Calculated properties

compound, space group, case, functional, remark, result
α-Al2O3, R-3c, "Os on Al's site, in its lowest form at each charge", DFT (r2SCAN), the supercell may bias an open shell's anisotropy; not checked against measurements, "slope of the defect formation energy versus biaxial strain in the (001) plane (tensile positive) for charge state 0 -198 meV/%; ∂E_form/∂ε for [100] uniaxial loading with free lateral relaxation, tensile strain positive, charge 0 -70 meV/%"
reaction SiH3CH3* → CH3* + SiH3* on Co/Si-terminated CoSi(100) precovered with 3.2 Me-amd per nm², -, "1.56 nm² cell, Me-amd: N,N'-dimethylacetamidinate", harmonic transition-state theory on rev-vdW-DF2, this method missed its lab check on clean surfaces' barriers; it may split as it lands; the layer has a lower arrangement that the search missed, log10 of the forward rate constant in s⁻¹ at 200 °C -1.0; log10 of the forward rate constant in s⁻¹ at 300 °C 1.4; log10 of the forward rate constant in s⁻¹ at 400 °C 3.1
amorphous SiBCN with 8% H (modelled as Si28B24N54C8H10), -, "reaction B-N + CH3OH → B-OCH3 + H-N of one molecule with one B-N bond, at one 1.51 Å bond picked as typical, with the attacked B bonded to 2 N and 1 C, and the leaving N to 1 B and 2 Si at angles of 124° and 140° to the bond", PBE0-D3(BJ) on r2SCAN+rVV10 geometries, the glass is a bond-switching model; this glass's gap and easiest reactions may be those of defects, computed Γ-point band gap of the cell before the molecule is introduced 3.82 eV; computed Eg(Γ) of the cell in the reactant complex 3.83 eV
surface reaction MoOCl4_ads → MoCl4_ads + O_ads on Mo(321) with 7.2 × 10¹⁴ cm⁻² of preadsorbed Cl, -, 1.11 nm² cell, harmonic transition-state theory on rev-vdW-DF2, "this method missed its lab check on clean surfaces' barriers; an adsorbed state may be short-lived; it may split as it lands; the layer rearranges into a higher form than its reference, and a lower one may exist; further bonds break past the saddle", log10 of the forward rate constant in s⁻¹ at 200 °C 12.3; log10 of the forward rate constant in s⁻¹ at 300 °C 12.4; log10 of the forward rate constant in s⁻¹ at 400 °C 12.4
3C-SiC, -, "substitutional W on the Si site, 3C polytype, charge +1, spin 1/2, about D2d symmetry, nucleus: Si with 4 C at 1.88 to 1.89 Å, 6.18 Å from the atom with the most spin, mean of 8 alike", DD-PBE0 on HSE06 geometries, -, N↑ − N↓ in the atom's Voronoi cell 0.001 electrons
amorphous InGaZnO4 with 6.9 OH/nm², -, "band of the O-H stretch of hydrogen-bonded OH bonded to Ga (one mode per cell) at the reacting site after the step O-SnMe3* + H2O → O-SnMe2(OH)* + CH4 (earlier: SnMe4 binds at O-H and loses Me as CH4), 1.2 nm² cell", r2SCAN+rVV10, "one small patch, and a learned potential made the glass; the product may have lower forms", mean length of the bonds involved in the stretch 0.977 Å; bond-parallel Cartesian force constant k∥ between the two bonded atoms 42.6 eV/Å²; H···O hydrogen-bond length 1.83 Å
the reaction Co(tmeda)Cl2* → Co(CH3N(CH2)CH2CH2N(CH3)CH3)Cl2* + H* on Si-terminated CoSi2(111) precovered with 6.1 I per nm², -, "1.49 nm² cell, tmeda: tetramethylethylenediamine", optB88-vdW//rev-vdW-DF2, "the same calculation in rev-vdW-DF2 missed its lab check on clean surfaces' barriers; an adsorbed state may be short-lived; the layer rearranges into a higher form than its reference, and a lower one may exist; the search may have missed a lower arrangement of the layer; the barrier may be too low, as DFT didn't follow the whole path", "forward barrier Ea,fwd, referenced to the adsorbed reactant 1.36 eV"
TaTiN2, I4_1/amd, -, DFT (r2SCAN), -, "average Bader atomic charge, Ti 1.72 e; average Bader atomic charge, Ta 2.00 e; average Bader atomic charge, N -1.86 e"
bilayer of GaSe-type In2SSe (S-In-In-Se from the bottom) in AbbA CaaC stacking, -, "sites lettered from the bottom, anions in capitals", rev-vdW-DF2, not checked against measurements, potential step (top vacuum minus bottom vacuum) 387.6 mV; interlayer shear mode of rigid layers 13.6 cm^-1; ω_LBM (rigid layers) 24.6 cm^-1
H-Ge(111) surface with each top Ge atom singly terminated, -, "etch step (*Ge)GeH3 + HCl(g) → *GeH + GeH3Cl(g) (HCl breaking the last Ge-Ge back bond), 1.25 nm² cell", transition-state theory on HSE06-D3(BJ)//r2SCAN+rVV10 with a ωB97M-V cluster correction, r2SCAN+rVV10 missed its lab check on barriers, "log₁₀[r(1 Torr, 25 °C)/s⁻¹] for reaction from the gas phase (r per free site) -24.0; log₁₀[r(1 Torr, 250 °C)/s⁻¹] for reaction from the gas phase (r per free site) -12.7; log₁₀[r(1 Torr, 600 °C)/s⁻¹] for reaction from the gas phase (r per free site) -6.6; log10 of the rate constant in s⁻¹ for reaction from the adsorbed state at 25 °C -18.4; log10 of the rate constant in s⁻¹ for reaction from the adsorbed state at 250 °C -6.4"
bare rutile TiO2(110), -, "adsorbed product of the step N2H4 → NHNH2* + H* (N2H4 dissociates at a bond to H), coverage 0.87 per nm²", r2SCAN on r2SCAN+rVV10 geometries, the product may have lower forms, ΔVL on adsorption with respect to the adsorbate-free substrate -0.98 eV
4H-SiC/SiO2 heterostructure formed on the polar faces, -, C atom (bonded to 1 C at 1.69 Å and 3 Si at 1.91 to 1.96 Å; bonded to the added C; 6.4 Å into the 4H-SiC from the interface at the Si face (0001) of 4H-SiC) at C on Si's site (charge 0; 5.8 Å into the 4H-SiC from the interface at the Si face (0001) of 4H-SiC) in a stack, HSE06 ΔSCF, atoms' shifts narrowly missed their lab check; one small model of the interface, C 1s core-level shift relative to the mean binding energy inside defect-free 4H-SiC 0.66 eV